Calculated properties

Crystal & Functional & Remark & Result \\
\hline
the reaction PH2* → PH* + H* on Co/Si-terminated CoSi(100) & rev-vdW-DF2 & - & r(P···H) of the scissile bond in the transition structure 1.84 Å; absolute value of the transition-state imaginary frequency, frozen slab 319 1/cm; net Bader charge of the adsorbate at the transition state -0.49 e; ZPE difference between transition state and initial state -0.09 eV \\
the reaction PH* → H* + P* on Si-terminated hexagonal MoSi2(10-11) & rev-vdW-DF2 & - & r(P···H) of the scissile bond in the transition structure 1.69 Å; absolute value of the transition-state imaginary frequency, frozen slab 345 1/cm; net Bader charge of the adsorbate at the transition state -0.90 e \\
*PH2 → *PH + *H on the Al/Ni-terminated NiAl(110) facet & rev-vdW-DF2 & - & r(P···H) of the scissile bond in the transition structure 2.02 Å; absolute value of the transition-state imaginary frequency, frozen slab 559 1/cm; net Bader charge of the adsorbate at the transition state -0.63 e; ZPE difference between transition state and initial state -0.10 eV \\
*PH2 → *PH + *H on the Al/Co-terminated CoAl(110) facet & rev-vdW-DF2 & - & r(P···H) of the scissile bond in the transition structure 1.79 Å; absolute value of the transition-state imaginary frequency, frozen slab 208 1/cm; net Bader charge of the adsorbate at the transition state -0.56 e; ZPE difference between transition state and initial state -0.11 eV \\
splitting of surface-bound PH into adsorbed hydrogen and phosphorus atoms on Si-terminated NiSi2(111) & rev-vdW-DF2 & - & r(P···H) of the scissile bond in the transition structure 1.73 Å; absolute value of the transition-state imaginary frequency, frozen slab 648 1/cm; net Bader charge of the adsorbate at the transition state -0.69 e; ZPE difference between transition state and initial state -0.09 eV \\
PH2_ads → PH_ads + H_ads on aluminum-terminated theta-phase CuAl2(001) & rev-vdW-DF2 & - & r(P···H) of the scissile bond in the transition structure 1.64 Å; absolute value of the transition-state imaginary frequency, frozen slab 345 1/cm; net Bader charge of the adsorbate at the transition state -1.29 e; ZPE difference between transition state and initial state -0.11 eV \\
the reaction PH2* → PH* + H* on Si-terminated Mo3Si(110) & rev-vdW-DF2 & - & r(P···H) of the scissile bond in the transition structure 1.80 Å; absolute value of the transition-state imaginary frequency, frozen slab 151 1/cm; net Bader charge of the adsorbate at the transition state -0.78 e; ZPE difference between transition state and initial state -0.08 eV \\
PH3* dissociation to PH2* + H* on Si-terminated RhSi(011), a MnP-type structure indexed with b < a < c & rev-vdW-DF2 & the barrier may be too low, as DFT didn't follow the whole path & r(P···H) of the scissile bond in the transition structure 2.08 Å; absolute value of the transition-state imaginary frequency, frozen slab 355 1/cm; net Bader charge of the adsorbate at the transition state 0.13 e; ZPE difference between transition state and initial state -0.09 eV \\
reaction PH* → H* + P* on Mo/N-terminated β-Mo2N(001) & rev-vdW-DF2 & the saddle is mainly another motion than the bond's breaking & r(P···H) of the scissile bond in the transition structure 1.47 Å; absolute value of the transition-state imaginary frequency, frozen slab 511 1/cm; net Bader charge of the adsorbate at the transition state -0.66 e; ZPE difference between transition state and initial state -0.04 eV \\